Calculated properties

(110) surface of CuCl, reaction Cu* + Cl* + H2(g) → Cu vacancy + CuH(g) + HCl(g) at a top Cu atom (originally bonded to 3 Cl), surface unit cell of 1.60 nm² by HSE06-D3(BJ)//r2SCAN+rVV10 (remark: r2SCAN+rVV10 missed its lab check on which materials etch; the whole slab distorted, so it may not be the real surface) → energy of the overall reaction per atom removed 3.97 eV